First-principles data

A two-dimensional structure of CoCl2 was studied in RPBE, where its lowest ω_opt(Γ) (< 0 if imaginary) equals 139.8 1/cm.
Within PET-OMat-S (machine-learned potential), NiSi in Pmmn (uniaxial ε_[010] = +2.4%, ε⊥ = 0) is found to have a lowest ω_opt(Γ) (< 0 if imaginary) of 173.9 1/cm.
Within LDA, InBAs2 in P-4m2 (under biaxial strain of +4.5% in the (001) plane) is found to have a lowest ω_opt(Γ) (< 0 if imaginary) of 82.35 1/cm.
Within PET-OMat-S (machine-learned potential), Na3NbSe4 in I-43m is found to have a lowest ω_opt(Γ) (< 0 if imaginary) of 43.51 1/cm.
PbSnO3 in P4mm was studied in PBEsol, where its lowest ω_opt(Γ) (< 0 if imaginary) equals -63.25 1/cm and its mean electronic dielectric constant ε∞ equals 5.922.
Within MACE-MPA-0 (machine-learned potential), InAu2PbSn2 in R3m is found to have a lowest ω_opt(Γ) (< 0 if imaginary) of 32.31 1/cm.
cubic TiH2 (under biaxial strain of -0.75% in the (110) plane) was studied in PBE, where its lowest ω_opt(Γ) (< 0 if imaginary) equals 1060 1/cm.
Ga3P2As in P3m1 (with the lattice vectors of In3P2As) was studied in GFN1-xTB (tight binding), where its lowest ω_opt(Γ) (< 0 if imaginary) equals 57.63 1/cm.
Mg3ZnSe4 in P-43m was studied in r2SCAN, where its lowest ω_opt(Γ) (< 0 if imaginary) equals 79.07 1/cm, its mean electronic dielectric constant ε∞ equals 4.699, its orientationally averaged refractive index in the long-wavelength limit equals 2.168 and its linear birefringence (e-ray index minus o-ray index) equals 0.000.
Within PET-MAD-S 1.6 (machine-learned potential), Ba2HfZrTe6 in P-3m1 is found to have a lowest ω_opt(Γ) (< 0 if imaginary) of -46.79 1/cm.
Within PBEsol, CoCu in Pmmn is found to have a lowest ω_opt(Γ) (< 0 if imaginary) of 136.1 1/cm.
Within PBE, antiperovskite Cr3GaN is found to have a lowest ω_opt(Γ) (< 0 if imaginary) of 95.73 1/cm.
Ga2AsSb in Pmn21 was studied in r2SCAN, where its lowest ω_opt(Γ) (< 0 if imaginary) equals 49.91 1/cm.
Hf3BC2 in I4/mmm was studied in PET-OMAD-S (machine-learned potential), where its lowest ω_opt(Γ) (< 0 if imaginary) equals 111.2 1/cm.
Within GFN1-xTB (tight binding), CuPt-ordered InGaP2 (under biaxial strain of +0.75% in the (0001) plane) is found to have a lowest ω_opt(Γ) (< 0 if imaginary) of 54.53 1/cm.
Within PBEsol, ReNiAs in F-43m (remark: doubtful: differences from other cells or methods may come from unequal k-meshes, smearings or other settings) is found to have a lowest ω_opt(Γ) (< 0 if imaginary) of 118.2 1/cm.
Within PBEsol, LiAlH4 in I41/a is found to have a lowest ω_opt(Γ) (< 0 if imaginary) of 142.7 1/cm.
Within r2SCAN, Al3As2Sb in P3m1 (under biaxial strain of -1% in the (0001) plane) is found to have a lowest ω_opt(Γ) (< 0 if imaginary) of 39.28 1/cm.
corundum (Al2O3) (at p = 3 GPa) was studied in PBEsol, where its lowest ω_opt(Γ) (< 0 if imaginary) equals 306.8 1/cm and its mean electronic dielectric constant ε∞ equals 3.252. In experiments on Al2O3 (R-3c) at ambient pressure, the electronic permittivity is 3.1 (single crystal, 300 K).
Within SevenNet-l3i5+D3(BJ) (machine-learned potential), InCuGa2O4 in P-6m2 is found to have a lowest ω_opt(Γ) (< 0 if imaginary) of 29.03 1/cm.
RuSi2 in Fm-3m (with the lattice vectors of CoSi2) was studied in optB88-vdW, where its lowest ω_opt(Γ) (< 0 if imaginary) equals 368.3 1/cm.
Al5As4Sb in I-4m2 (-1% biaxial strain in the (001) plane) was studied in PBEsol, where its lowest ω_opt(Γ) (< 0 if imaginary) equals 56.18 1/cm.
Within PBE, Ga2Al3P5 in I-4m2 (at p = 6 GPa) is found to have a lowest ω_opt(Γ) (< 0 if imaginary) of 78.32 1/cm, a mean electronic dielectric constant ε∞ of 8.861 and an orientationally averaged refractive index in the long-wavelength limit of 2.977.
LiCd2 in P6/mmm (on the lattice of LiAg2) was studied in PET-OMat-S (machine-learned potential), where its lowest ω_opt(Γ) (< 0 if imaginary) equals -52.96 1/cm.